Ti3ZnB4 in Pmmm
functional: r²SCAN
formation energy: -0.89 eV per atom

Tl$_3$BiSe$_4$ in #166
functional: r2SCAN+rVV10
formation energy: -0.42 eV per atom

KFe$_2$Al$_3$Si$_2$O$_{10}$(OH)$_2$ in #1
functional: r2SCAN+U
formation energy: -2.65 eV per atom

NbV$_3$C$_2$As$_2$ in #156
functional: r²SCAN
formation energy: -0.63 eV per atom